First-principles data

LiAgCl₂ (R3̄m), -1% uniaxial strain along [0001] by PBE0@PBE → theoretical electronic band gap 4.85 eV
MnBiTe₃ (C2/m) by GGA-PBE (remark: doubtful: it includes the strain energy of another functional's geometry) → formation energy from the elements -0.11 eV/atom
WMoSi₄ (P4/mmm), +1% uniaxial strain along [110] by PET-OMat-S (machine-learned potential) → E_strained − E_unstrained 1.676 meV per atom, uniaxial stress (tension positive) 3.936 GPa
GaAl₃Sb₂As₂ (Pm), +1% uniaxial strain along [010] by WC → theoretical direct band gap 0.296 eV